Calculated properties

a polar o-phase (Pca21) ZrO2 (010) film with 8 layers of metal ions and vacuum on both sides (c as the polar axis, lateral cell dimensions optimized, areas of the unrelaxed slab, no adsorbates) was studied in PBEsol on r2SCAN+rVV10 geometries (remark: not checked against measurements), where its E_surf (mean of both faces) equals 1.7 J m-2, its energy above the bulk monoclinic (P21/c) polymorph equals 407.9 meV per cation, its parent-crystal ΔE vs. bulk monoclinic (P21/c) equals 52.3 meV per cation and its size of the vacuum-level shift from one face to the other equals 0.00 eV. Within PBEsol on r2SCAN+rVV10 geometries, a polar o-phase (Pca21) Hf0.5Zr0.5O2 (100) film with 4 layers of metal ions and vacuum on both sides (spontaneous polarization along c, Hf/Zr/Hf/Zr plane sequence, top and bottom surfaces each with 2 H2O added per 26 Å²) (remark: the same calculation in r2SCAN+rVV10 missed its lab check) is found to have an E_surf (mean of both faces, relative to the crystal and free H2O at 0 K) of -0.1 J m-2 and an energy of adsorption on the initially bare film, per H2O (negative when energetically favoured) of -1.303 eV. a polar o-phase (Pca21) HfO2 (001) film with 8 layers of metal ions and vacuum on both sides (polar axis ∥ c, H2O adsorbed on both sides (2 per side per 26 Å² cell), the positive side losing 1 H⁺ per cell to the negative side) was studied in LDA on r2SCAN+rVV10 geometries (remark: not checked against measurements), where its E_surf (mean of both faces, relative to the crystal and free H2O at 0 K) equals -0.6 J m-2, its energy measured from the monoclinic (P21/c) bulk and a reservoir of free H2O at 0 K equals -79.5 meV per cation and its parent-crystal ΔE vs. bulk monoclinic (P21/c) equals 48.6 meV per cation.